* junction of two Cu3Au-type Al3Sc(111) electrodes separated by a layer of Cl with an areal density of 3.5 atoms nm⁻², listed from the bottom up, close-packed rows parallel, the two leads aligned: RPBE (remark: the same calculation in r2SCAN missed its lab check; an idealized interface) W_sep (weakest cleavage plane) 0.86 J m⁻²
* Na and Al co-doped wurtzite ZnO (16.7% and 16.7% of cation sites, respectively), stress-free, one quasi-random Zn32Na8Al8O48 cell: DFT (r2SCAN) (remark: not checked against measurements) a-axis lattice constant 3.265 Å, unit-cell edge c 5.193 Å
* wurtzite gallium(III) nitride (space group P63mc), defect pair of As incorporated on the N sublattice and As incorporated on the N sublattice (As_{N}–As_{N}), charge 0, atom: N with 4 Ga at 1.91 to 1.95 Å, 3.4 Å from the defect: DFT (r2SCAN) ground-state partial charge on nitrogen from Bader analysis -1.61 e, change in N Bader charge relative to the perfect crystal 0.00 e
* isolated neutral Zr–Os diatomic system, lowest electronic state found, the interaction energy over the bare nuclei's repulsion: scalar-relativistic r2SCAN (remark: not checked against measurements; r2SCAN's free Zr atom has a configuration that isn't the lowest in CCSD(T); lacks spin-orbit coupling, which matters here) screening function at r = 1.8 Å -0.000166, screening function at r = 2 Å -0.000257